{"compound": "Zn2SnSiBiAs3", "space_group": "P1", "method": "r2SCAN meta-GGA", "heat of formation [eV per atom]": -0.14}
{"compound": "Cd3HgSe4", "space_group": "R3m", "method": "r²SCAN+rVV10", "heat of formation [eV per atom]": -0.60}
{"compound": "PtPd", "space_group": "P-6m2", "method": "TPSS", "heat of formation [eV per atom]": 0.01}
{"compound": "Mg2IrPtCu4", "space_group": "I4/mmm", "method": "MS-B86bl", "heat of formation [eV per atom]": -0.23}
{"compound": "Ga2AlB2Sb5", "space_group": "R3m", "method": "SCAN+rVV10", "heat of formation [eV per atom]": 0.22}
{"compound": "Rh2CuSi", "space_group": "Fm-3m", "method": "PET-OMAD-S (machine-learned potential)", "heat of formation [eV per atom]": -0.59}
{"compound": "Sc3Co6In2Ga", "space_group": "C2/m", "method": "PET-OMat-S (machine-learned potential)", "heat of formation [eV per atom]": -0.26}
{"compound": "Ti3InAl2", "space_group": "P4/mmm", "method": "rSCAN", "remark": "doubtful: it includes the strain energy of another functional's geometry", "heat of formation [eV per atom]": -0.39}